Calculated properties

| Crystal | System | Theory | Remark | ¹⁷O C_Q [MHz] |
|---|---|---|---|---|
| InGaZnO4 (amorphous, quench rate = 3 K/ps) | O atom (bonded to 1 In and 2 Zn; 3.59 Å from the defect) at an O vacancy holding two H (charge 0; as two H on metals; the missing O was bonded to 3 Ga; nearest metals Ga at 1.6 Å, Ga at 2.1 Å, Ga at 2.8 Å, Ga at 2.9 Å and Zn at 3.3 Å) | HSE06 on r2SCAN geometries | such values missed their lab check; a learned potential made the glass; includes a lasting rearrangement of the glass | 4.32 |